orthorhombic Ge4La2MnNi in Amm2 / r²SCAN / average Bader volume per La atom 22.4 Å3 / average Bader volume per Mn atom 14.3 Å3 / average Bader volume per Ni atom 14.5 Å3 / average Bader volume per Ge atom 22.2 Å3
TlCuPu2Se4 in Cmcm / r2SCAN+rVV10 / average Bader volume per Tl atom 29.8 Å3 / average Bader volume per Cu atom 14.4 Å3 / average Bader volume per Pu atom 21.4 Å3 / average Bader volume per Se atom 31.2 Å3
Sr4Pd2Ga3 in C2/m / r²SCAN / average Bader volume per Sr atom 25.6 Å3 / average Bader volume per Pd atom 27.8 Å3 / average Bader volume per Ga atom 29.9 Å3
trigonal Pr2S2Te in P-3m1 / r2SCAN+rVV10 / average Bader volume per Pr atom 20.9 Å3 / average Bader volume per Te atom 45.0 Å3 / average Bader volume per S atom 30.2 Å3
Ca3Zr2O7 in Cmcm / r²SCAN / average Bader volume per Ca atom 12.6 Å3 / average Bader volume per Zr atom 9.9 Å3 / average Bader volume per O atom 15.2 Å3
Na6Fe2(CO3)4(SO4) in Fddd / r2SCAN+U / average Bader volume per Na atom 8.5 Å3 / average Bader volume per Fe atom 9.9 Å3 / average Bader volume per C atom 3.3 Å3 / average Bader volume per S atom 3.5 Å3 / average Bader volume per O atom 15.4 Å3
orthorhombic Ag2CuF5 in Pbam / r2SCAN+U / average Bader volume per Ag atom 15.2 Å3 / average Bader volume per Cu atom 8.7 Å3 / average Bader volume per F atom 11.6 Å3
trigonal CPSb2Ti4 in P-3m1 / r²SCAN / average Bader volume per Ti atom 10.1 Å3 / average Bader volume per C atom 15.5 Å3 / average Bader volume per Sb atom 27.2 Å3 / average Bader volume per P atom 20.6 Å3